Calculations on Ni<sub>3</sub>Cu<sub>3</sub>Ga<sub>2</sub> (space group Pmmm) (+3% (010) biaxial strain) with DFT-r2SCAN yield a volume of 11.8 Å³ per atom.